Computed values

* α-cristobalite SiO2(101) with 4.9 single silanols per nm², C atom (in C2H6InO3; bonded to 3 H and In) of the adsorbed product of the step O-InMe2* + O3 → O-InMe(CH2-OOOH)* (earlier: InMe3 binds at O-H and loses Me as CH4), coverage 0.61 per nm²: PBEsol ΔSCF on r2SCAN+rVV10 geometries (remark: its lab check passed, but had no case like this; the product may have lower forms) C 1s binding energy (referenced to the vacuum level of the adsorbate-free surface, calibrated to one measured line) 289.50 eV
* Ru(0001) with one fcc-bound H atom per top-layer Ru atom, C atom (in C4H9O; bonded to 2 H, O and C) of reacted butanal (turned into C4H9O (with H from the slab, on Ru)), 0.99 nm⁻² coverage: r2SCAN ΔSCF on r2SCAN+rVV10 geometries (remark: its lab check passed, but had no case like this; other products may be lower) C 1s core-level binding energy relative to E$_F$ (calibrated against one experimental peak) 285.88 eV